DFT results

DFT (r2SCAN) predicts that oxygen in an interstitial position in AlGe (P-1) has an interstitial oxygen binding energy of 3.59 eV, a volume occupied by a single inserted O atom of 13.2 Å^3 and a change in total magnetization of the cell upon insertion of one O atom of 0.00 Bohr magnetons.
DFT (r2SCAN) predicts that oxygen in an interstitial position in NiPt<sub>3</sub>Si<sub>4</sub> (P2<sub>1</sub>/m) has an interstitial oxygen binding energy of 1.28 eV, a volume occupied by a single inserted O atom of 12.3 Å^3 and a change in total magnetization of the cell upon insertion of one O atom of 0.00 Bohr magnetons.
DFT (r2SCAN) predicts that oxygen in an interstitial position in TiVC (I-42d) has an interstitial oxygen binding energy of 4.31 eV, a volume occupied by a single inserted O atom of 0.4 Å^3 and a change in total magnetization of the cell upon insertion of one O atom of 0.00 Bohr magnetons.
DFT-PBEsol gives oxygen in an interstitial position in Pd<sub>6</sub>Ag<sub>3</sub>Te (P2<sub>1</sub>/m) an interstitial oxygen binding energy of -0.49 eV, a volume occupied by a single inserted O atom of 11.5 Å^3 and a change in total magnetization of the cell upon insertion of one O atom of 0.00 Bohr magnetons.
DFT (r2SCAN) predicts that interstitial O in CoSi4 (I4/mmm) (remark: with a doubt in its output) has an interstitial oxygen binding energy of 2.48 eV.
revTPSS gives oxygen in an interstitial position in Ti<sub>3</sub>SiN (Cmcm) an interstitial oxygen binding energy of 2.78 eV, a volume occupied by a single inserted O atom of 7.0 Å^3 and a change in total magnetization of the cell upon insertion of one O atom of 0.00 Bohr magnetons.
DFT (r2SCAN) predicts that oxygen in an interstitial position in Zr<sub>2</sub>GaC MAX phase (remark: with the framework broken) has an interstitial oxygen binding energy of 3.69 eV.
DFT (r2SCAN) gives oxygen in an interstitial position in 211 MAX phase Zr<sub>2</sub>AlC an interstitial oxygen binding energy of 4.69 eV, a volume occupied by a single inserted O atom of 5.4 Å^3 and a change in total magnetization of the cell upon insertion of one O atom of 0.00 Bohr magnetons.
revTPSS gives oxygen in an interstitial position in AlZr<sub>4</sub>N<sub>3</sub> (P6<sub>3</sub>/mmc) an interstitial oxygen binding energy of 4.05 eV, a volume occupied by a single inserted O atom of 1.3 Å^3 and a change in total magnetization of the cell upon insertion of one O atom of 0.00 Bohr magnetons.
DFT (r2SCAN) gives oxygen in an interstitial position in Dy<sub>2</sub>FeN<sub>3</sub> (Immm) (remark: 4f moments left out) an interstitial oxygen binding energy of 1.09 eV, a volume occupied by a single inserted O atom of 6.4 Å^3 and a change in total magnetization of the cell upon insertion of one O atom of 0.00 Bohr magnetons.
DFT (r2SCAN) predicts that an oxygen self-interstitial in TbMnO<sub>3</sub> (Pnma) (remark: 4f moments left out) has an interstitial oxygen binding energy of -1.56 eV, a volume occupied by a single inserted O atom of 3.0 Å^3, a change in total magnetization of the cell upon insertion of one O atom of 2 Bohr magnetons and a magnitude of the volume change on inserting one O atom of 3.03 Å^3.
DFT (r2SCAN) gives oxygen in an interstitial position in CuAg (P4/nmm) an interstitial oxygen binding energy of 0.56 eV, a volume occupied by a single inserted O atom of 13.3 Å^3 and a change in total magnetization of the cell upon insertion of one O atom of 0.00 Bohr magnetons.
DFT (r2SCAN) predicts that oxygen in an interstitial position in face-centered cubic Co has an interstitial oxygen binding energy of 0.19 eV, a volume occupied by a single inserted O atom of 10.2 Å^3 and a change in total magnetization of the cell upon insertion of one O atom of 0.54 Bohr magnetons.
DFT (r2SCAN) predicts that oxygen in an interstitial position in Ti<sub>5</sub>VC<sub>4</sub> (C2/m) has an interstitial oxygen binding energy of 6.37 eV, a volume occupied by a single inserted O atom of -0.1 Å^3 and a change in total magnetization of the cell upon insertion of one O atom of 0.00 Bohr magnetons.
DFT (r2SCAN) gives interstitial O in TaW7 (Im-3m) (remark: sensitive to the k-mesh) an interstitial oxygen binding energy of -0.30 eV.
DFT (r2SCAN) gives oxygen in an interstitial position in CoAl<sub>5</sub> (I4/mcm) an interstitial oxygen binding energy of 4.24 eV, a volume occupied by a single inserted O atom of 8.9 Å^3 and a change in total magnetization of the cell upon insertion of one O atom of 0.00 Bohr magnetons.
BEEF-vdW predicts that interstitial O in Cu7Ag (Pmmm) has an interstitial oxygen binding energy of 0.26 eV, a volume occupied by a single inserted O atom of 11.6 Å^3 and a change in total magnetization of the cell upon insertion of one O atom of 0.00 Bohr magnetons.
DFT (r2SCAN) gives interstitial O in Nb10Ge7 (P-31m) an interstitial oxygen binding energy of 1.95 eV, a volume occupied by a single inserted O atom of 5.9 Å^3 and a change in total magnetization of the cell upon insertion of one O atom of 0.00 Bohr magnetons.
DFT (r2SCAN) predicts that oxygen in an interstitial position in Zr<sub>4</sub>CN<sub>3</sub> (R-3m) has an interstitial oxygen binding energy of 1.14 eV, a volume occupied by a single inserted O atom of 11.4 Å^3 and a change in total magnetization of the cell upon insertion of one O atom of 0.00 Bohr magnetons.
r²SCAN+U predicts that an oxygen self-interstitial in KBaFeO<sub>3</sub> (Cmce) has an interstitial oxygen binding energy of -0.04 eV, a volume occupied by a single inserted O atom of 6.2 Å^3, a change in total magnetization of the cell upon insertion of one O atom of 0.00 Bohr magnetons and a magnitude of the volume change on inserting one O atom of 6.25 Å^3.
DFT (r2SCAN) predicts that oxygen in an interstitial position in Zr<sub>6</sub>N<sub>5</sub> (C2/m) has an interstitial oxygen binding energy of 5.02 eV, a volume occupied by a single inserted O atom of -0.2 Å^3 and a change in total magnetization of the cell upon insertion of one O atom of 0.00 Bohr magnetons.
DFT (r2SCAN) gives interstitial O in Ta4GaC2 (Cmcm) an interstitial oxygen binding energy of 1.69 eV, a volume occupied by a single inserted O atom of 8.7 Å^3 and a change in total magnetization of the cell upon insertion of one O atom of 0.00 Bohr magnetons.
r²SCAN+rVV10 predicts that oxygen in an interstitial position in ordered Cd<sub>0.6</sub>Zn<sub>0.4</sub>Te<sub>0.2</sub>Se<sub>0.8</sub> (Imm2) has an interstitial oxygen binding energy of 0.31 eV, a volume occupied by a single inserted O atom of 6.2 Å^3 and a change in total magnetization of the cell upon insertion of one O atom of 0.00 Bohr magnetons.
DFT (r2SCAN) gives an oxygen self-interstitial in Zr<sub>3</sub>Cu<sub>3</sub>O (Fd-3m) an interstitial oxygen binding energy of 5.64 eV, a volume occupied by a single inserted O atom of 1.8 Å^3 and a change in total magnetization of the cell upon insertion of one O atom of 0.00 Bohr magnetons.
DFT (r2SCAN) predicts that oxygen in an interstitial position in Ti<sub>5</sub>TaC<sub>3</sub> (C2/m) has an interstitial oxygen binding energy of 4.85 eV, a volume occupied by a single inserted O atom of 0.7 Å^3 and a change in total magnetization of the cell upon insertion of one O atom of 0.00 Bohr magnetons.
DFT (r2SCAN) gives oxygen in an interstitial position in BaTi<sub>2</sub>Ir<sub>2</sub> (I4/mmm) an interstitial oxygen binding energy of 3.62 eV and a volume occupied by a single inserted O atom of 37.1 Å^3.
revTPSS predicts that oxygen in an interstitial position in YSi<sub>3</sub> (I4/mmm) has an interstitial oxygen binding energy of 3.15 eV, a volume occupied by a single inserted O atom of 11.4 Å^3 and a change in total magnetization of the cell upon insertion of one O atom of 0.00 Bohr magnetons.
DFT (r2SCAN) gives oxygen in an interstitial position in Ti<sub>5</sub>Si (R32) an interstitial oxygen binding energy of 4.82 eV, a volume occupied by a single inserted O atom of 11.1 Å^3 and a change in total magnetization of the cell upon insertion of one O atom of 0.00 Bohr magnetons.
DFT (r2SCAN) gives an oxygen self-interstitial in Gd<sub>2</sub>Si<sub>2</sub>O<sub>7</sub> (P2<sub>1</sub>/c) an interstitial oxygen binding energy of -1.64 eV, a volume occupied by a single inserted O atom of 8.6 Å^3 and a change in total magnetization of the cell upon insertion of one O atom of 0.00 Bohr magnetons.
DFT (r2SCAN) predicts that oxygen in an interstitial position in Co<sub>4</sub>Ni<sub>3</sub> (P6<sub>3</sub>/m) has an interstitial oxygen binding energy of 0.12 eV, a volume occupied by a single inserted O atom of 10.3 Å^3 and a change in total magnetization of the cell upon insertion of one O atom of 0.69 Bohr magnetons.
DFT (r2SCAN) predicts that oxygen in an interstitial position in Sr<sub>2</sub>Pd<sub>6</sub>Ge (C2/m) has an interstitial oxygen binding energy of 1.52 eV, a volume occupied by a single inserted O atom of 10.0 Å^3 and a change in total magnetization of the cell upon insertion of one O atom of 0.00 Bohr magnetons.
DFT (r2SCAN) gives oxygen in an interstitial position in NbGe (P2<sub>1</sub>3) (remark: with a doubt in its output) an interstitial oxygen binding energy of 2.08 eV.